DFT results

When Sn6 cluster adsorbed on clean TiC(100) (most stable flat-lying geometry) is calculated with r2SCAN+rVV10, the minimum Sn–Sn distance within the cluster is 2.93 Å, the shortest interatomic distance to C in the surface is 2.22 Å, the cluster net charge from Bader analysis is 1.19 e, the total Hirshfeld spin moment of the cluster is 0.0 μB and the metal–support adhesion energy of the whole cluster, with the free cluster held in its adsorbed shape (positive if bound) is 12.30 eV.
When a 4-atom Sn cluster on single-layer hexagonal BN (most stable flat-lying geometry) is calculated with r2SCAN+rVV10, the minimum Sn–Sn distance within the cluster is 2.82 Å, the shortest interatomic distance to N in the surface is 3.37 Å, the cluster net charge from Bader analysis is 0.07 e, the total Hirshfeld spin moment of the cluster is 0.0 μB and the metal–support adhesion energy of the whole cluster, with the free cluster held in its adsorbed shape (positive if bound) is 0.75 eV.
When Sn2 cluster adsorbed on clean RuO2(110) (most stable flat-lying geometry) is calculated with DFT (PBEsol) (remark: the slab's magnetism may be an artefact), the minimum Sn–Sn distance within the cluster is 3.67 Å, the shortest interatomic distance to O in the surface is 2.15 Å, the cluster net charge from Bader analysis is 2.34 e, the total Hirshfeld spin moment of the cluster is 0.0 μB and the metal–support adhesion energy of the whole cluster, with the free cluster held in its adsorbed shape (positive if bound) is 6.62 eV.
When Sn3 cluster adsorbed on clean TaC(100) (most stable flat-lying geometry) is calculated with r2SCAN+rVV10, the minimum Sn–Sn distance within the cluster is 3.21 Å, the shortest interatomic distance to C in the surface is 2.23 Å, the cluster net charge from Bader analysis is 0.39 e, the total Hirshfeld spin moment of the cluster is 0.0 μB and the metal–support adhesion energy of the whole cluster, with the free cluster held in its adsorbed shape (positive if bound) is 7.39 eV.